Simulation summary

When IrLa3Pt (No. 12) is calculated with MACE-MPA-0 (machine-learned potential), the K_0 is 54 GPa.
When As2MgSb2Si2Zn (No. 5) is calculated with PET-OMAD-S (machine-learned potential), the K_0 is 56 GPa.